Simulation summary

[harmonic transition-state theory on optB88-vdW//rev-vdW-DF2] MoO2F2(ads) → MoO2F(ads) + F(ads) on Mo(110) at an O precoverage of 10.7 nm⁻², 1.12 nm² cell (remark: the same calculation in rev-vdW-DF2 missed its lab check on clean surfaces' barriers; the layer rearranges into a higher form than its reference, and a lower one may exist; the layer has a lower arrangement that the search missed): base-10 logarithm of the forward reaction rate constant in s⁻¹ at 200 °C = 10.1, base-10 logarithm of the forward reaction rate constant in s⁻¹ at 300 °C = 10.5, base-10 logarithm of the forward reaction rate constant in s⁻¹ at 400 °C = 10.8
[harmonic transition-state theory on optB88-vdW//rev-vdW-DF2] the reaction SiH4* + Cl* → SiH3* + HCl* on Rh(211) precovered with 5.6 Cl per nm², 1.07 nm² cell (remark: the same calculation in rev-vdW-DF2 missed its lab check on clean surfaces' barriers; an adsorbed state may be short-lived; only a state on top of the layer, and a chemisorbed one may have been missed; it may split as it lands; only an estimate, as no saddle converged): log10 of the forward rate constant in s⁻¹ at 200 °C, per site at unit coverages = 6.5, log10 of the forward rate constant in s⁻¹ at 300 °C, per site at unit coverages = 7.3, log10 of the forward rate constant in s⁻¹ at 400 °C, per site at unit coverages = 7.8
[harmonic transition-state theory on r2SCAN+rVV10//rev-vdW-DF2] H2(ads) + I(ads) → HI(ads) + H(ads) on Hf/N-terminated HfN(100) (remark: the same calculation in rev-vdW-DF2 missed its lab check on barriers; freeing the products takes more than this barrier; the path's real top is probably higher; only an estimate, as no saddle converged; a reactant or product has no intact minimum): log10 of the forward rate constant in s⁻¹ at 200 °C, per site at unit coverages = -10.0, log10 of the forward rate constant in s⁻¹ at 300 °C, per site at unit coverages = -6.2, log10 of the forward rate constant in s⁻¹ at 400 °C, per site at unit coverages = -3.6
[harmonic transition-state theory on RPBE//rev-vdW-DF2] reaction RuCp2* → Ru(Cp)* + (Cp)* on Al-terminated RuAl(100) precovered with 5.0 C2H5 per nm², 1.61 nm² cell (remark: a lower path may have been missed; DFT didn't follow the whole path; may be too fast, as any rise to the separated fragments isn't counted; the reactant is unbound in this method, so this means little): base-10 logarithm of the forward reaction rate constant in s⁻¹ at 200 °C = -35.2, base-10 logarithm of the forward reaction rate constant in s⁻¹ at 300 °C = -27.1, base-10 logarithm of the forward reaction rate constant in s⁻¹ at 400 °C = -21.3
[harmonic transition-state theory on RPBE//rev-vdW-DF2] reaction OH* → H* + O* on Ru/Si-terminated CsCl-type RuSi(110) precovered with 13.4 O per nm², 0.97 nm² cell (remark: the surface itself rearranges; the layer rearranges into a lower form than its reference; the layer has a lower arrangement that the search missed; the barrier may be too high, as the path starts above the reactants' lowest state; counts from the reactant's rearranged layer; the top may be too high, as its layer is in a higher form than the reactant's; may include a further rebuilding of the surface): base-10 logarithm of the forward reaction rate constant in s⁻¹ at 200 °C = -7.2, base-10 logarithm of the forward reaction rate constant in s⁻¹ at 300 °C = -3.8, base-10 logarithm of the forward reaction rate constant in s⁻¹ at 400 °C = -1.4
[harmonic transition-state theory on rev-vdW-DF2] bond scission of adsorbed Ti(CH3)Cl3 that gives TiCl3* and CH3* on the Al-terminated (110) surface of Al3Ti (remark: this method missed its lab check on barriers; the program warned about an electronic state): base-10 logarithm of the forward reaction rate constant in s⁻¹ at 200 °C = 7.5, base-10 logarithm of the forward reaction rate constant in s⁻¹ at 300 °C = 8.7, base-10 logarithm of the forward reaction rate constant in s⁻¹ at 400 °C = 9.5, log10 of the reverse rate coefficient in s⁻¹ per surface site at 300 °C, for unit coverages of the reacting species = 10.0, log10 of the reaction probability per incident gas molecule at 300 °C = 0.0
[harmonic transition-state theory on rev-vdW-DF2] the reaction Al(CH3CH(CH2)CH3)(CH2CHCH2)* → Al(CH3CH(CH2)CH3)* + CH2CHCH2* on Al-terminated NiAl(100) (remark: this method missed its lab check on barriers): base-10 logarithm of the forward reaction rate constant in s⁻¹ at 200 °C = 7.7, base-10 logarithm of the forward reaction rate constant in s⁻¹ at 300 °C = 8.7, base-10 logarithm of the forward reaction rate constant in s⁻¹ at 400 °C = 9.4, log10 of the reverse rate coefficient in s⁻¹ per surface site at 300 °C, for unit coverages of the reacting species = 1.8
[harmonic transition-state theory on rev-vdW-DF2] the reaction CH2CH2N(CH2)CH2* → CH2CHN(CH2)CH2* + H* on Al-terminated Ni2Al3(10-11) (remark: this method missed its lab check on barriers): base-10 logarithm of the forward reaction rate constant in s⁻¹ at 200 °C = 4.0, base-10 logarithm of the forward reaction rate constant in s⁻¹ at 300 °C = 5.6, base-10 logarithm of the forward reaction rate constant in s⁻¹ at 400 °C = 6.8, log10 of the reverse rate coefficient in s⁻¹ per surface site at 300 °C, for unit coverages of the reacting species = 5.0